1. boron at the (11-23)[1-100] symmetric tilt grain boundary in hcp ruthenium, on an Ru site in the boundary plane, one solute per 0.83 nm²: r²SCAN (remark: this method missed its lab check; the solute relaxes over 1 Å off that site) E_seg relative to an interstitial site in bulk Ru (negative if bound) -0.79 eV